Computed values

rVV10 predicts that delafossite LaCuO₂ has an E_form of -2.48 eV per atom.